Co₄NiCu (space group P6̄)
functional: DFT-LDA
lowest optical phonon at the zone centre (negative if imaginary): 159.1 cm⁻¹